| compound | space group | case | functional | ΔE$_{f}$ [eV per atom] |
|---|---|---|---|---|
| AuZr7O16 | P1 | - | r²SCAN | -3.21 |
| ThRu2P2 | Pnma | - | r²SCAN | -1.14 |
| CaCu5-type SrCu$_{5}$ | - | - | r²SCAN | -0.05 |
| tetragonal Na$_{2}$BrCl | P4/mmm, No. 123 | - | r²SCAN | -1.94 |
| Sr2InOsO6 | P21/c | - | r²SCAN | -2.23 |
| orthorhombic W$_{2}$O$_{4}$(PO$_{4}$) | P2$_{1}$2$_{1}$2$_{1}$, No. 19 | - | r²SCAN+rVV10 | -2.36 |
| rhombohedral SrNi$_{2}$(AsO$_{4}$)$_{2}$ | R$\bar{3}$, No. 148 | - | r²SCAN+U | -1.81 |
| orthorhombic Sn(SCN)F | Pnma, No. 62 | - | rev-vdW-DF2 | -0.63 |
| rhombohedral InSb$_{3}$Se$_{6}$ | R3m, No. 160 | - | r²SCAN+rVV10 | -0.37 |
| tetragonal ZrPd$_{2}$Si$_{2}$ | I4/mmm, No. 139 | - | r²SCAN | -0.81 |
| triclinic SrCaTbBiO$_{6}$ | P$\bar{1}$, No. 2 | - | r²SCAN+rVV10 | -2.73 |
| trigonal NaPd$_{2}$S$_{3}$ | P$\bar{3}$m1, No. 164 | - | r²SCAN | -0.64 |
| triclinic MoZn$_{7}$Ge$_{8}$As$_{12}$P$_{4}$ | P1, No. 1 | - | r²SCAN | -0.17 |
| TlSc4Se3 | P63/mmc | - | r²SCAN | -1.44 |
| Ti6Al2C | Fm-3m | - | r²SCAN | -0.45 |
| rhombohedral Pb$_{4}$SnTeS$_{4}$ | R3m, No. 160 | - | r²SCAN+rVV10 | -0.58 |
| rhombohedral SmBi$_{3}$O$_{6}$ | R3, No. 146 | - | r²SCAN | -1.84 |
| rhombohedral InSnTe$_{2}$ | R$\bar{3}$m, No. 166 | - | r²SCAN | -0.31 |
| cubic V$_{3}$Ga$_{2}$C | P4$_{1}$32, No. 213 | - | r²SCAN | -0.46 |
| monoclinic Cu$_{2}$GeTeS$_{2}$ | Cc, No. 9 | - | r²SCANh | -0.30 |
| monoclinic LuScSiO$_{5}$ | C2/c, No. 15 | - | r²SCAN | -3.60 |
| triclinic Y$_{3}$Fe$_{2}$Ru$_{4}$ | P$\bar{1}$, No. 2 | - | r²SCAN | -0.25 |
| monoclinic Zr$_{2}$Au$_{3}$Al$_{4}$ | P2$_{1}$/c, No. 14 | NSP calculation | r²SCAN | -0.62 |
| SrCaSi | Pnma | - | HSE | -0.48 |